Simulation summary

r2SCAN+rVV10 gives wurtzite GaN doped with 16.7% Gd on the cation sites (stress-free, one quasi-random Ga40Gd8N48 cell, lowest unconstrained path found for polarization reversal in 48 formula units) (remark: 4f levels left out) a transition-state cell volume normalized per cation site of 25.15 Å3, a c/a ratio at the saddle point of 1.606 and a calculated bandgap energy (at the transition state) of 1.98 eV.

r2SCAN+rVV10 predicts that monoclinic P21/c ZrO₂ with 3.12% cation-site Ba doping and 1.56% of O sites vacant for charge compensation (clamped to the polar phase's (001) plane at +1% biaxial strain, in its own lowest orientation, one quasi-random Zr31BaO63 cell) has a V/N_cation of 35.44 Å3 and a mean in-plane stress (tensile positive) of 3.1 GPa.

r2SCAN+rVV10 gives charge-compensated Ni-doped HfO₂, space group Pbcn (No. 60), 3.12% cation-site doping, 1.56% of O sites vacant (stress-free, one quasi-random Hf31NiO63 cell) a V/N_cation of 36.31 Å3 and a total magnetization of the cell, spin only, initialized ferromagnetically of 2 μB.

r2SCAN+rVV10 predicts that polar orthorhombic Hf₀.₅Zr₀.₅O₂ (space group 29) with cation-site La at 6.25% and compensating O vacancies on 1.56% of the O sublattice (clamped to the polar phase's (111) plane at 0% biaxial strain, in its own lowest orientation, one quasi-random Hf15Zr15La2O63 cell) has a V/N_cation of 34.19 Å3 and a mean in-plane stress (tensile positive) of 0.2 GPa.

r2SCAN+rVV10 gives polar orthorhombic Hf₀.₅Zr₀.₅O₂ (space group 29) with cation-site Al at 6.25% and compensating O vacancies on 1.56% of the O sublattice ((111) film at +2% biaxial strain, one quasi-random Hf15Zr15Al2O63 cell, uniform polarization reversal through the tetragonal structure) (remark: the tetragonal structure is distorted) a transition-state cell volume normalized per cation site of 33.78 Å3 and a calculated bandgap energy (at the transition state) of 4.16 eV.

r2SCAN+rVV10 gives polar orthorhombic (Pca21) ZrO2 with Al on 6.25% of the cation sites and compensating vacancies on 1.56% of the O sites ((001) film at 0% biaxial strain, one quasi-random Zr30Al2O63 cell, lowest unconstrained path found for polarization reversal in 32 formula units) a transition-state cell volume normalized per cation site of 33.66 Å3 and a calculated bandgap energy (at the transition state) of 3.97 eV.

r2SCAN+rVV10 predicts that Zn-doped GaN in the planar-constrained layered hexagonal phase (18.8% cation substitution, compensating vacancies at 6.25% of N sites) (stress-free, one quasi-random Ga39Zn9N45 cell) has a V/N_cation of 22.36 Å3 and a c/a axial ratio of 1.372.

r2SCAN+rVV10 gives polar orthorhombic (Pca2_1) ZrO₂, Y on 6.25% of cation sites, Ga on 6.25% of cation sites, compensating O vacancies on 3.12% of O sites (stress-free, one quasi-random Zr28Y2Ga2O62 cell) a V/N_cation of 34.00 Å3 and an average polar anion displacement relative to the fluorite structure of 0.225 Å.

r2SCAN+rVV10 predicts that polar orthorhombic (Pca21) Hf0.5Zr0.5O2 with Mg on 3.12% of the cation sites and compensating vacancies on 1.56% of the O sites ((111) film at -3% biaxial strain, one quasi-random Zr16Hf15MgO63 cell, uniform polarization reversal with the polar and spacer layers swapping roles) has a transition-state cell volume normalized per cation site of 32.98 Å3 and a calculated bandgap energy (at the transition state) of 4.24 eV.

r2SCAN+rVV10 gives In-substituted Al₀.₇₅Sc₀.₂₅N in the zinc blende structure, with an In cation site fraction of 16.7% (stress-free, one quasi-random Al28Sc12In8N48 cell) a V/N_cation of 24.15 Å3.

r2SCAN+rVV10 predicts that AlN:La (layered hexagonal, planarity enforced, 8.33% of cation sites, adjacent (0001) planes filled sequentially) (stress-free, Al44La4N48 cell) has a V/N_cation of 21.36 Å3 and a c/a axial ratio of 1.292.

r2SCAN+rVV10 predicts that wurtzite Al0.75Sc0.25N with Lu on 8.33% of the cation sites (stress-free, one quasi-random Al32Sc12Lu4N48 cell) has a V/N_cation of 23.31 Å3, a c/a axial ratio of 1.533 and an average internal parameter u of 0.3950.

r2SCAN+rVV10 predicts that charge-compensated Mg-doped tetragonal HfO₂ (P42/nmc) with Mg on 6.25% of cation sites and vacancies on 3.12% of O sites (clamped to the polar phase's (111) plane at +2% biaxial strain, in its own lowest orientation, one quasi-random Hf30Mg2O62 cell) (remark: the tetragonal cell is distorted, and is tetragonal only on average) has a V/N_cation of 33.26 Å3 and a mean in-plane stress (tensile positive) of 4.0 GPa.

r2SCAN+rVV10 predicts that charge-compensated Mg-doped tetragonal ZrO₂ (P42/nmc) with Mg on 6.25% of cation sites and vacancies on 3.12% of O sites (clamped to the polar phase's (001) plane at +2% biaxial strain, in its own lowest orientation, one quasi-random Zr30Mg2O62 cell) (remark: the tetragonal cell is distorted, and is tetragonal only on average) has a V/N_cation of 34.73 Å3 and a mean in-plane stress (tensile positive) of 8.3 GPa.

r2SCAN+rVV10 gives wurtzite Al0.75Sc0.25N with Y on 16.7% of the cation sites ((0001) film at +3% biaxial strain, one quasi-random Al28Sc12Y8N48 cell, lowest unconstrained path found for polarization reversal in 48 formula units) a transition-state cell volume normalized per cation site of 24.93 Å3, a c/a ratio at the saddle point of 1.400 and a calculated bandgap energy (at the transition state) of 2.62 eV.

r2SCAN+rVV10 predicts that antipolar o-ZrO₂ (Pbca) with Ce substituted at 6.25% of the cation sites (clamped to the polar phase's (001) plane at -2% biaxial strain, in its own lowest orientation, one quasi-random Zr30Ce2O64 cell) has a V/N_cation of 34.14 Å3 and a mean in-plane stress (tensile positive) of 0.1 GPa.